## Nb4N5 (niobium nitride) in No. 87, dilute Mg substitutional on Nb (Mg_Nb)
r2SCAN meta-GGA results
remark: with a chemical potential of -2.73 eV for the replaced atom
heat of solution from its element: -2.17 eV

## Hf2Pd2InSb (hafnium palladium indium antimonide) in No. 122, (001) surface, terminated by Hf2InSb over 2 Pd, from the bulk band edges
HSE06 hybrid DFT results
ionization energy: 4.4 eV

## V3Se3Te in No. 12, randomly substituted solid solution
r2SCAN meta-GGA results
mean sizes of spin moments in atomic spheres (V): 1.96 μB

## AgCuAl2Te4 (silver copper aluminum telluride) in No. 82, vacant Te site (Va_Te)
HSE06 hybrid DFT results
transition level above valence band (+2/0): 0.32 eV
transition level below conduction band (+2/0): 1.80 eV
transition level above valence band (0/-1): 1.18 eV
transition level below conduction band (0/-1): 0.94 eV
transition level above valence band (-1/-2): 1.59 eV
transition level below conduction band (-1/-2): 0.53 eV

## Ba3Cu2As4 (barium copper arsenide) in No. 12, (100) surface, terminated by As over Cu
r²SCAN+rVV10 results
work function: 4.2 eV

## Sr2GaTaO6 (strontium gallium tantalum oxide) in No. 87, Mg substitutional on Ga (Mg_Ga)
r²SCAN with HSE06 band edges results
transition level above valence band (0/-1): 0.56 eV
transition level below conduction band (0/-1): 5.10 eV

## (111) Ti7SiN8 surface in No. 225, terminated by 2 N (out of 3 N) over 4 Ti
r2SCAN meta-GGA results
work function: 5.0 eV

## (011) PBr7 surface in No. 62, terminated by half a layer of Br over Br, Br, 2 Br and Br, from the bulk band edges
HSE06 hybrid DFT results
ionization energy: 7.4 eV

## γ-TeO2 in P212121, interstitial Li, in the growth that favours it most
r²SCAN with HSE06 band edges results
remark: further charges may be stable
formation energy with Fermi level at valence band top (charge +1): -1.33 eV
formation energy with Fermi level at valence band top (charge 0): 2.00 eV

## Hf2NiP (hafnium nickel phosphide) in No. 11, (100) surface, terminated by P over Hf
r2SCAN meta-GGA results
surface energy: 2.1 J/m2

## TiBr2 (titanium bromide) in No. 164
r²SCAN+U+rVV10 results
net moment: 0.0 μB/atom

## (001) Zn2SnGeN4 surface in No. 82, terminated by Zn (out of ZnSn) over 2 N
r2SCAN meta-GGA results
work function: 4.9 eV